DFT results

Q: What does r2SCAN give for ThGeO4 (I41/amd)?
A: The nearest-neighbour Ge–O distance is 1.76 Å and the nearest-neighbour Th–O distance is 2.36 Å.

Q: What does r2SCAN give for BiInAl$_{2}$S$_{6}$ (C2/c)?
A: The strongest infrared line wavenumber is 384 cm-1, the intensity of the strongest IR band is 1741 km/mol, the total infrared absorption intensity is 6144 km/mol and the highest longitudinal-optic (LO) polar mode frequency is 497 cm-1.

Task: estimate the r2SCAN+SOC result for CuZn$_{2}$AlTe$_{4}$ (I$\bar{4}$2m).
Answer: intrinsic thermopower at 900 K -433 uV/K

Q: What does r2SCAN give for Be$_{2}$TeS (I$\bar{4}$2d)?
A: The vibrational free energy at 50 K is 62 meV/atom, the vibrational free energy at 100 K is 60 meV/atom, the vibrational free energy at 200 K is 50 meV/atom, the vibrational free energy at 298 K is 33 meV/atom, the vibrational free energy at 600 K is -58 meV/atom and the vibrational free energy at 1000 K is -234 meV/atom.

Q: What does HSE06 give for CaZn$_{2}$As$_{2}$ (P$\bar{3}$m1)?
A: The ε$_{∞}$ is 10.2, the optical refractive index is 3.19, the refractive index anisotropy (Δn) is 0.081, the below-bandgap Fresnel reflectance is 0.273 and the electronic polarizability is 18.7 Å³ per formula unit.

Task: estimate the r2SCAN+U and HSE06 result for Ca2NiTe4O10Cl2 (P-1).
Answer: highest longitudinal-optic (LO) polar mode frequency 827 cm-1

Task: estimate the PBEsol+SOC result for Ni$_{2}$HfSb (P6$_{3}$/mmc).
Answer: λ$_{e}$-ph 0.42, partial λ of the lowest three phonon branches relative to λ$_{tot}$ 27 %, T$_{c}$ 0.36 K, anisotropic superconducting transition temperature 0.48 K, McMillan T$_{c}$ 0.41 K and Tc (Allen-Dynes) 0.41 K

Task: estimate the r2SCAN+rVV10 result for YInTeSe (R3m) (at T = 300 K).
Answer: intragrain lattice thermal conductivity along a for a grain size of 100 nm 0.87 W/m-K, intragrain lattice thermal conductivity along b for a grain size of 100 nm 0.87 W/m-K and κ$_{L}$ along c in a single 100 nm grain 0.44 W/m-K

Task: estimate the r2SCAN+U result for CoAuO$_{2}$ (R$\bar{3}$m) (at T = 600 K).
Answer: phonon thermal conductivity 31 W/m-K, κ$_{L}$ (isotopically pure) 31 W/m-K, lattice contribution to the thermal conductivity with 100 nm grains 21 W/m-K, thermal diffusivity α (lattice only) 8.8 mm²/s, constant-volume heat capacity 3.46 MJ/(m³ K) and heat-capacity-weighted anharmonic phonon linewidth as a percentage of frequency 1.1

Task: estimate the r2SCAN result for Y$_{2}$MgZrO$_{6}$ (P2$_{1}$/c) (at T = 600 K).
Answer: phonon thermal conductivity 2.0 W/m-K, κ$_{L}$ (isotopically pure) 2.0 W/m-K, lattice contribution to the thermal conductivity with 100 nm grains 1.8 W/m-K, thermal diffusivity α (lattice only) 0.62 mm²/s, constant-volume heat capacity 3.18 MJ/(m³ K) and heat-capacity-weighted anharmonic phonon linewidth as a percentage of frequency 6.9

Q: What does r2SCAN+SOC give for YAuTe$_{2}$ (Amm2) (remark: The undoped crystal's own electrons and holes change the coefficient by 10 μV/K or more up to 10²¹ per cm³ at 300 K, up to 10²¹ at 600 K and up to 10²¹ at 900 K, and the second set's often at heavier doping and lower temperature too. Those values, of which some even have their sign reversed, hang on the overlap, and on giving electrons and holes the same relaxation time. r2SCAN can close a real gap. HSE06 gives these bands no gap)?
A: The ratio of c-axis electrical conductivity to relaxation time at room temperature without doping is 3.0 ×10¹⁸ per Ω m s, the ratio of c-axis electrical conductivity to relaxation time at 600 K without doping is 3.1 ×10¹⁸ per Ω m s and the ratio of c-axis electrical conductivity to relaxation time at 900 K without doping is 3.4 ×10¹⁸ per Ω m s.

Q: What does r2SCAN+SOC give for p-type transport in pyrochlore Lu$_{2}$Ge$_{2}$O$_{7}$ (Fd$\bar{3}$m)?
A: The maximum PF/τ at room temperature is 31 ×10¹⁰ W/(m K² s), the maximum PF/τ at 600 K is 49 ×10¹⁰ W/(m K² s) and the maximum PF/τ at 900 K is 51 ×10¹⁰ W/(m K² s).